We ran PBEsol on polar orthorhombic HfO2 with Ti substituting for 6.25% of the cations (film orientation (111), biaxial strain 0%, alloy model: one Hf30Ti2O64 SQS, domain state: single, tensor axes: 1 = long axis, 3 = P direction from the fluorite reference) (remark: not checked against measurements) and found that its d33,eff of a clamped film along the film normal is -1.27 pm/V.

We ran LDA on polar orthorhombic Hf0.5Zr0.5O2 with Ce substituting for 6.25% of the cations (film orientation (111), biaxial strain +1%, alloy model: one Hf15Zr15Ce2O64 SQS, domain state: single, tensor axes: 1 = long axis, 3 = P direction from the fluorite reference) (remark: not checked against measurements) and found that its d33,eff of a clamped film along the film normal is -1.61 pm/V.

We ran PBEsol on polar orthorhombic (Pca21) Hf0.5Zr0.5O2 (film orientation (001), biaxial strain +3%, alloy model: one Hf16Zr16O64 SQS, domain state: single, tensor axes: 1 = long axis, 3 = P direction from the fluorite reference) (remark: not checked against measurements) and found that its d33,eff of a clamped film along the film normal is -7.59 pm/V.

We ran r2SCAN+rVV10 on polar orthorhombic (Pca21) Hf0.5Zr0.5O2 with La on 12.5% of the cation sites and compensating vacancies on 3.12% of the O sites ((001) film at 0% biaxial strain, one quasi-random Hf14Zr14La4O62 cell, single domain, axis 1 the long one and 3 along the polarization as counted from fluorite) (remark: not checked against measurements) and found that its d33,eff of a clamped film along the film normal is -1.60 pm/V.

When polar orthorhombic (Pca21) ZrO2 with uncompensated vacancies on 3.12% of the O sites ((001) film at -2% biaxial strain, Zr32O62 cell, single domain, axis 1 the long one and 3 along the polarization as counted from fluorite) is calculated with r2SCAN+rVV10 (remark: not checked against measurements), the d33,eff of a clamped film along the film normal is -3.89 pm/V.

When wurtzite ZnO containing 33.3 at.% magnesium relative to total cations ((0001) layer biaxially strained by +3%, one quasi-random Zn32Mg16O48 structure, one polar domain) is calculated with r2SCAN+rVV10 (remark: this method missed its lab check), the d33,eff of a clamped film along the film normal is 19.41 pm/V.

When polar orthorhombic (Pca21) HfO2 ((001) film at -2% biaxial strain, single domain, axis 1 the long one and 3 along the polarization as counted from fluorite) is calculated with r2SCAN (remark: not checked against measurements), the d33,eff of a clamped film along the film normal is -1.47 pm/V.

We ran r2SCAN on polar orthorhombic ZrO2 with Ti substituting for 12.5% of the cations (film orientation (111), biaxial strain 0%, alloy model: one Zr28Ti4O64 SQS, domain state: single, tensor axes: 1 = long axis, 3 = P direction from the fluorite reference) (remark: not checked against measurements) and found that its d33,eff of a clamped film along the film normal is -6.93 pm/V.

We ran LDA on wurtzite AlN with La on 16.7% of the cation sites ((0001) film at 0% biaxial strain, one quasi-random Al40La8N48 cell, single domain) (remark: the same calculation in r2SCAN+rVV10 missed its lab check) and found that its d33,eff of a clamped film along the film normal is 4.61 pm/V.

When polar orthorhombic Hf0.5Zr0.5O2 (space group 29) with cation-site Y at 12.5% and compensating O vacancies on 3.12% of the O sublattice (film orientation (111), biaxial strain -2%, alloy model: one Hf14Zr14Y4O62 SQS, domain state: single, tensor axes: 1 = long axis, 3 = P direction from the fluorite reference) is calculated with PBEsol (remark: not checked against measurements), the d33,eff of a clamped film along the film normal is -2.35 pm/V.

We ran r2SCAN on ferroelectric Pca21-phase Hf0.5Zr0.5O2 with uncompensated V_O (3.12% of O sites) (film orientation (111), biaxial strain -2%, alloy model: one Hf16Zr16O62 SQS, domain state: single, tensor axes: 1 = long axis, 3 = P direction from the fluorite reference) (remark: not checked against measurements) and found that its d33,eff of a clamped film along the film normal is -3.95 pm/V.

We ran r2SCAN+rVV10 on wurtzite AlN containing 8.33 at.% scandium relative to total cations ((0001) layer biaxially strained by -3%, one quasi-random Al44Sc4N48 structure, one polar domain) (remark: not checked against measurements) and found that its d33,eff of a clamped film along the film normal is 2.65 pm/V.

When wurtzite-structure ZnO ((0001)-oriented film, ε = -2% (biaxial), monodomain) is calculated with r2SCAN (remark: not checked against measurements; may be wrong, to judge by measurements), the d33,eff of a clamped film along the film normal is 3.96 pm/V.

When wurtzite AlN with Lu on 16.7% of the cation sites ((0001) film at 0% biaxial strain, one quasi-random Al40Lu8N48 cell, single domain) is calculated with PBEsol (remark: the same calculation in r2SCAN+rVV10 missed its lab check), the d33,eff of a clamped film along the film normal is 7.26 pm/V.

We ran PBEsol on Mg-Si co-doped wurtzite AlN with 8.33% Mg and 8.33% Si on the cation sites ((0001) layer biaxially strained by +2%, one quasi-random Al40Mg4Si4N48 structure, one polar domain) (remark: the same calculation in r2SCAN+rVV10 missed its lab check) and found that its d33,eff of a clamped film along the film normal is 7.26 pm/V.

When polar orthorhombic (Pca21) ZrO2 ((111) film at -1% biaxial strain, single domain, axis 1 the long one and 3 along the polarization as counted from fluorite) is calculated with PBEsol (remark: not checked against measurements), the d33,eff of a clamped film along the film normal is -2.74 pm/V.